Simulation summary

## Hg3MgSe4 in C2/m
HSE06 results
computed smallest direct gap: 1.240 eV

## ZrP2O6F2 in P-3m1
HSE06+D3 results
computed smallest direct gap: 6.094 eV

## tI16-B2CO
HSE06 results
computed smallest direct gap: 5.037 eV
hole mass (harmonic mean over directions): 0.651 m_e

## Mg4HgSe2Te3 in R3m
HSE06 results
computed smallest direct gap: 1.586 eV

## C18H12N4 in P-1, at 2 GPa
HISS results
computed smallest direct gap: 2.380 eV

## Pb2Rb2PAs in P3m1
LDA results
computed smallest direct gap: 0.697 eV

## Ta2AgNaN4 in P1, P = 2 GPa
HSE06 results
computed smallest direct gap: 2.919 eV

## Hg2CdZn3S6 in P1
HSE06 results
computed smallest direct gap: 1.990 eV
shear modulus (Hill average): 24.94 GPa
Young's modulus (Hill average): 66.48 GPa
Poisson's ratio (Hill average): 0.333
longitudinal speed of sound in a polycrystal: 4.251 km/s
transverse speed of sound in a polycrystal: 2.129 km/s

## MgAg2I4 in Cmmm
HSE06 results
computed smallest direct gap: 1.879 eV

## Sc4InN5 in I4/m, -0.75% (001) biaxial strain
optB88-vdW results
computed smallest direct gap: 1.459 eV

## Cs2Rb2HgSb2 in R-3m
PBEsol+D3 results
computed smallest direct gap: 0.907 eV

## carbon disulfide in Cmce, P = 3 GPa
HISS results
computed smallest direct gap: 3.510 eV
hole mass (harmonic mean over directions): 0.749 m_e

## SiSeO in P3_1
HSE06 results
computed smallest direct gap: 4.312 eV
hole mass (harmonic mean over directions): 0.921 m_e

## NbKN2 in Fd-3m
HSE06 results
computed smallest direct gap: 2.445 eV

## BiHgBaCs in F-43m, using the RbBaHgBi cell parameters
PBEsol results
computed smallest direct gap: 0.897 eV

## SiC2N4 in Pn-3m, +2.4% (111) biaxial strain
GW (G₀W₀@HSE06) results
computed smallest direct gap: 6.984 eV
median energy of the optical transitions: 10.35 eV